trigonal AlFe$_{3}$Si$_{2}$ (space group P-3m1, No. 164); r2SCAN meta-GGA; net magnetic moment μ 0.00 μB/atom
tetragonal AlRhTi$_{2}$ (space group I4/mmm, No. 139); r2SCAN meta-GGA; net magnetic moment μ 0.00 μB/atom
NaOCN (space group R3m); r²SCAN+rVV10; net magnetic moment μ 0.00 μB/atom
TiZn2Ge (space group P4/mmm); r2SCAN meta-GGA; net magnetic moment μ 0.00 μB/atom
orthorhombic Zn$_{3}$AuTh$_{2}$ (space group Fmmm, No. 69); r2SCAN meta-GGA; net magnetic moment μ 0.00 μB/atom
Y2MgTe4 (space group Fd-3m); r2SCAN meta-GGA; net magnetic moment μ 0.00 μB/atom
hexagonal Pd$_{3}$MnGe$_{2}$ (space group P-62m, No. 189); r2SCAN meta-GGA; net magnetic moment μ 0.00 μB/atom
orthorhombic ZnPdMg (space group Cmcm, No. 63); r2SCAN meta-GGA; net magnetic moment μ 0.00 μB/atom
monoclinic Bi$_{2}$AsS$_{2}$ (space group C2/m, No. 12); r²SCAN+rVV10; net magnetic moment μ 0.00 μB/atom
hexagonal HfNi$_{2}$Si (space group P6$_{3}$/mmc, No. 194); r2SCAN meta-GGA (remark: the magnetic order is undecided); net magnetic moment μ 0.04 μB/atom
orthorhombic WVCsO$_{6}$ (space group Ima2, No. 46); r2SCAN meta-GGA; net magnetic moment μ 0.00 μB/atom
LaSc3Te6 (space group P21/m); r²SCAN+rVV10; net magnetic moment μ 0.00 μB/atom
monoclinic Co$_{3}$Tm$_{2}$Si$_{5}$ (space group C2/c, No. 15); r2SCAN meta-GGA (remark: 4f moments left out; the magnetic order is undecided); net magnetic moment μ 0.06 μB/atom
monoclinic Al$_{15}$Fe$_{9}$O$_{32}$ (space group C2/m, No. 12); r2SCAN meta-GGA (remark: the magnetic order is undecided); net magnetic moment μ 0.00 μB/atom
rhombohedral BiTmTe$_{3}$ (space group R-3m, No. 166); r²SCAN+U+rVV10 (remark: 4f moments left out); net magnetic moment μ 0.00 μB/atom
monoclinic Y$_{2}$K$_{2}$B$_{2}$TeO$_{10}$ (space group P2$_{1}$/c, No. 14); r2SCAN meta-GGA; net magnetic moment μ 0.00 μB/atom
orthorhombic TlBa$_{7}$O$_{16}$ (space group Fmm2, No. 42); PBE0; net magnetic moment μ 0.04 μB/atom
monoclinic NaTiTaSi$_{2}$O$_{12}$S (space group Cc, No. 9); r2SCAN meta-GGA; net magnetic moment μ 0.00 μB/atom
Sc5SiTe4 (space group R-3m); r²SCAN+rVV10; net magnetic moment μ 0.00 μB/atom
monoclinic Mo$_{2}$Pr$_{2}$C$_{3}$ (space group P2$_{1}$/c, No. 14); r2SCAN meta-GGA (remark: 4f moments left out); net magnetic moment μ 0.00 μB/atom
tetragonal AgCu (space group P4/nmm, No. 129); r2SCAN meta-GGA; net magnetic moment μ 0.00 μB/atom
triclinic Zn$_{8}$Ge$_{8}$Te$_{8}$SO$_{47}$ (space group P1, No. 1); r²SCANh; net magnetic moment μ 0.00 μB/atom
triclinic Nb$_{9}$IrSe$_{20}$ (space group P-1, No. 2); r²SCAN+rVV10; net magnetic moment μ 0.00 μB/atom
trigonal ordered Cd$_{0.25}$Zn$_{0.75}$O (space group P3m1, No. 156); HSE06 hybrid DFT; net magnetic moment μ 0.00 μB/atom
triclinic Mn$_{7}$Sb$_{10}$O$_{18}$Cl$_{8}$ (space group P-1, No. 2); r²SCAN+U+rVV10; net magnetic moment μ 0.00 μB/atom
triclinic Co$_{3}$Cu$_{9}$B$_{8}$O$_{24}$ (space group P1, No. 1); r²SCAN+U; net magnetic moment μ 0.00 μB/atom
LiBiGe3Te5 (space group R3m); r²SCAN+rVV10; net magnetic moment μ 0.00 μB/atom
monoclinic ordered La$_{3}$PSe$_{1.5}$S$_{0.5}$ (space group C2/m, No. 12); r2SCAN meta-GGA; net magnetic moment μ 0.00 μB/atom
rhombohedral Cu$_{8}$HfMg$_{3}$ (space group R3m, No. 160); r2SCAN meta-GGA; net magnetic moment μ 0.00 μB/atom
hexagonal AlNiHf (space group P-62m, No. 189); r²SCAN+rVV10; net magnetic moment μ 0.00 μB/atom
Ti6PtSn (space group Pm-3); r2SCAN meta-GGA (remark: the magnetic order is undecided); net magnetic moment μ 0.06 μB/atom
monoclinic Al$_{2}$Mg$_{2}$Po$_{5}$ (space group C2, No. 5); r2SCAN meta-GGA; net magnetic moment μ 0.00 μB/atom